Task: estimate the HSE result for the (0001) face of Ni3Cu2Al (P-3m1, no. 164) (12.3 Å thick film).
Answer: electronic density of states near the Fermi level (within about 0.2 eV) 0.364 states/eV per atom

Q: What does HSE give for LaIrAs2 (R-3m, no. 166) (remark: doubtful)?
A: The electronic density of states near the Fermi level (within about 0.2 eV) is 0.034 states/eV per atom.

Q: What does GGA-PBEsol give for GaAl4P2As3 (R3m, no. 160)?
A: The ΔH_f is -0.45 eV atom⁻¹.

Task: estimate the PET-OMat-S (machine-learned potential) result for the neutral ruthenium vacancy (V_Ru) (next to 6 Co, 1 Nb, 2 Ru and 3 Ta) in Ta2NbRu4Co5 (Pm, no. 6) (vs. pure elements, 24 atoms/cell).
Answer: E_f 1.89 eV

Q: What does PBEsol+D3(BJ) give for a neutral Na-on-Si antisite in NaLiSiH6 (P312) (72-atom cell) (remark: doubtful)?
A: The total spin moment per cell is 0.334 μ_B and the maximum atom-resolved spin moment is 0.025 μ_B.

Task: estimate the HSE12s result for the (010) face of Fe6PdNi5 (Cmmm, no. 65) (15.9 Å thick film) (remark: doubtful: it includes the strain energy of another functional's geometry).
Answer: specific surface energy 1.10 J/m^2

Task: estimate the optPBE-vdW result for Pb4SnSeTe4 (R-3m, no. 166).
Answer: computed largest E_g near the Fermi energy 0.558 eV and computed energy separation between the highest filled and lowest empty states 0.558 eV

Q: What does HSE12 give for the (11-20) face of Mo4C3 (R3m, no. 160) (6.0 Å thick film)?
A: The computed bandgap energy is 0.00 eV.